DFT results

With PBE, we obtain for rhombohedral Li<sub>2</sub>TaSbO<sub>6</sub> (R3) an elastic Debye temperature of 596.2 K.